Calculated properties

Compound, Case, Theory, Remark, out-of-plane distance between the interfacial atomic planes of layers 1 and 2 from the bottom [Å], out-of-plane distance between the interfacial atomic planes of layers 2 and 3 from the bottom [Å]
3-layer stack of BN in Ab Ca Ac stacking, "anion positions in capital letters, lowest atomic plane first", rev-vdW-DF2, not checked against measurements, 3.270, 3.286